{"formula": "CCHCHCHC adsorbate on Ru(10-15)", "xc": "rev-vdW-DF2", "d(C_ads–Ru_surf), shortest [Å]": 2.02, "maximum C-C bond length within the adsorbate [Å]": 1.45, "longest intra-adsorbate C-H bond length [Å]": 1.10}